First-principles data

According to DFT-PBEsol, a (010)-oriented surface of Sr5CaO6 (C2/m, no. 12) (d_slab = 10.8 Å) has a γ_surf of 1.2 J/m².
According to DFT-HSE06, a Sn atom occupying an Al lattice site (SnAl) (site 1 of 4) in GaAl2AsSb2 (P3m1, no. 156) (substitution level 1/16) (remark: doubtful) has a net spin magnetization integrated over the cell of 0.000 μ_B and a maximum local spin moment of 0.000 μ_B.
At the HSE03 level, Na2BeGeSe4 (I-4, no. 82) shows a hole effective mass (harmonic mean over directions) of 0.519 m0.
At the MACE-MPA-0 (machine-learned potential) level, Na4NpO5 (I4/m, no. 87) shows a B0 of 46 GPa.